## a free-standing (011) film of 8 cation layers cut from polar orthorhombic (Pca21) HfO2, polar axis c, with 1 × (O²⁻ added on the positive face and O²⁻ taken off on the negative face) per 37 Å² cell
r²SCAN+rVV10 results
remark: not checked against measurements; includes the effect of the field from its faces' net charge; it may have no barrier to the lower form; rough, as the bare film leaves this phase; only metastable
reaction energy per pair of charges placed on the surfaces, relative to the clean slab (negative if favourable): 1.672 eV